With DFT (r2SCAN), we obtain for monoclinic YZr₂Pt₃Sb₃Te (space group Cc) a magnetization M of 0.0 Bohr magnetons per atom. Calculations on rhombohedral zinc tungsten oxide Zn₂W₃O₈ (space group R3̄m) with r2SCAN+U yield a magnetization M of 0.0 Bohr magnetons per atom. Calculations on monoclinic cadmium metasilicate (space group C2/c) with DFT (r2SCAN) yield a magnetization M of 0.0 Bohr magnetons per atom. Calculations on monoclinic Ga₄Hf₃Ge₂O₁₆ (space group C2/m) with DFT (r2SCAN) yield a magnetization M of 0.0 Bohr magnetons per atom. Calculations on rhombohedral lutetium beryllium iodide Lu₆BeI₁₂ (space group R3̄) with DFT (r2SCAN) yield a magnetization M of 0.0 Bohr magnetons per atom. Calculations on Li2Sn2Te3 (space group R-3m) with r2SCANh yield a magnetization M of 0.0 Bohr magnetons per atom. With DFT (r2SCAN), we obtain for orthorhombic calcium rhenium silicide CaRe₄Si₂ (space group Cmmm) a magnetization M of 0.0 Bohr magnetons per atom. Calculations on LaBiO2Te (space group Cmcm) with r2SCAN+rVV10 yield a magnetization M of 0.0 Bohr magnetons per atom. With r2SCAN+U, we obtain for K2Mn3Fe2O10 (space group C2/m) (remark: the magnetic order is undecided) a magnetization M of 0.1 Bohr magnetons per atom. With DFT (PBEsol), we obtain for tetragonal intermetallic Tl₂In₂GaPb₅ (space group P4/mmm) a magnetization M of 0.0 Bohr magnetons per atom. Calculations on orthorhombic lithium aluminum hydride (space group Cmmm) with DFT (r2SCAN) yield a magnetization M of 0.0 Bohr magnetons per atom. Calculations on tetragonal platinum tin oxide PtSn₂O₆ (space group P4₂/mnm) with DFT (r2SCAN) yield a magnetization M of 0.0 Bohr magnetons per atom.